{"formula": "MoNi2Ag", "sg": "P4/mmm", "xc": "RPA@r²SCAN", "formation energy [eV/atom]": 0.1}
{"formula": "HfZrSiO6", "sg": "P3m1", "xc": "r²SCAN+rVV10", "electron effective mass [m_e]": 1.53}
{"formula": "In₃GaTeSe₃", "sg": "R3m", "xc": "r²SCAN+D3(BJ)", "theoretical smallest direct gap [eV]": 0.478}
{"formula": "WSSe", "sg": "Pm", "case": "uniaxially strained by +2.25% along [001], zero transverse strain", "xc": "GFN1-xTB (tight binding)", "remark": "doubtful: it relaxed to a cell whose proportions differ from the given one's by over 8%", "hole mass (harmonic mean over directions) [m_e]": 1.111, "energy relative to the unstrained cell [meV/atom]": 2.015, "uniaxial stress, positive in tension [GPa]": 1.496}
{"formula": "SnGeSe", "sg": "P4/nmm", "xc": "GGA-PBEsol", "volume [Å³/atom]": 23}
{"formula": "potassium cyanamide (K₂CN₂)", "sg": "I4/mmm", "xc": "SevenNet-0 (machine-learned potential)", "lowest optical phonon at the zone centre (negative if imaginary) [cm⁻¹]": 66.64}
{"formula": "defect chalcopyrite CdAl2Te4", "sg": "I-4", "xc": "r²SCAN", "hole mass (harmonic mean over directions) [m_e]": 0.392}
{"formula": "Co4Cu5Ni", "sg": "P2/m", "case": "+1.6% uniaxial strain along [100]", "xc": "EAM (force field)", "volume [Å³/atom]": 11}
{"formula": "Mg2MnTeO6", "sg": "P1", "case": "spins 120° spiral", "xc": "GGA-PBEsol", "magnetic moment [μB/atom]": 0.0}
{"formula": "Mg2HfPb", "sg": "P4/mmm", "xc": "GGA-PBEsol", "density of states within about 0.2 eV of the Fermi level [states/eV per atom]": 0.455, "mean Fermi velocity [10⁵ m/s]": 5.983}
{"formula": "C8H8N2O2", "sg": "C2/c", "case": "at 1.5 GPa", "xc": "HSE06+D3(BJ)", "remark": "without LO-TO splitting", "highest zone-center phonon [cm-1]": 3267}
{"formula": "RbMnBi", "sg": "P4/nmm", "xc": "rev-vdW-DF2", "theoretical smallest direct gap [eV]": 0.499}
{"formula": "ilmenite lithium niobate", "xc": "r²SCAN", "theoretical band gap [eV]": 4.4, "experiment": "LiNbO3 (R3c): optical gap 3.68 eV (direct, stoichiometric composition)"}
{"formula": "MoNbSe2Te2", "sg": "P3m1", "xc": "rVV10", "volume [Å³/atom]": 25}
{"formula": "Mg₂Hg₂S₃Te", "sg": "R3m", "xc": "r²SCAN", "volume [Å³/atom]": 27}
{"formula": "C16H8Br2As2O2", "sg": "P21/c", "xc": "MACE-MPA-0+D3(BJ) (machine-learned potential)", "remark": "doubtful: the cells may differ in a second way, such as a distortion that only some of them made, so their differences needn't come from the stated change", "formation energy [eV/atom]": -0.1}